Computed values

[DFT-r2SCAN] low-density a-InGaZnO₄ (ρ = 4.75 g/cm³), O atom (of a hydroxyl; neighbours Zn at 2.12 Å (which has 4 O), Zn at 2.13 Å (4 O), In at 2.21 Å (6 O); H at 0.996 Å; 1.0 Å from the defect) at interstitial H (charge +1; as a hydroxyl; nearest metals Zn at 2.5 Å, In at 2.6 Å, Zn at 2.6 Å, In at 2.8 Å and In at 3.0 Å) (remark: such values missed their lab check; a learned potential made the glass): C_Q (e²qQ/h) of ¹⁷O = -4.41 MHz, EFG asymmetry parameter η = 0.65